## stannite Cu₂HgGeS₄ (I4̄2m, tetragonal), Pt_Cu center, 1 of 8 replaced
r²SCAN results
calculated energy gap between occupied and unoccupied states: 0.000 eV